Calculated properties

Formula, Case, Functional, Remark, "Mean ICOHP of the intact Ag–Ag back bonds before modification, for surface Ag bonded to 1 F of the added atoms [eV]", "ICOHP_avg,after of retained Ag–Ag back bonds for surface Ag coordinated by 1 added F [eV]"
"initially bare Ag(111), after adsorbing 1.2 F per nm²", 0.86 nm² cell, r2SCAN+rVV10, from a provisional projection, -0.62, -0.57